Simulation summary

OsAl [Pm-3m], B trapped at a vacancy of Os, B next to 7 Os and 1 Al, one Al atom moved from its own site to a site of Os, including the vacancy's formation, B taken from B2H6 with release of H2, removed Os referred to the pure element | r2SCAN+rVV10 on rescaled r2SCAN geometries (remark: not checked against measurements) | solution energy without ZPE correction: 1.94 eV | solution energy including r2SCAN zero-point energy: 1.55 eV
AB-type thermal ALD of Rh on Rh(111) (A = [RhCl(CO)2]2, B = H2O), doses: 10 Pa for 2 s then 100 Pa for 10 s, with 5 s purges | a mean-field microkinetic model on r2SCAN+rVV10//rev-vdW-DF2 (worse than guessing on published processes) (remark: this model missed its lab check; the model has no sink for the precursor's carbon, so any that stays limits growth; the slab's lower magnetic state isn't used; unlimited, CVD-like growth from an endless supply of gas) | net Rh loading per cycle at T = 400 °C: 23 atoms/nm²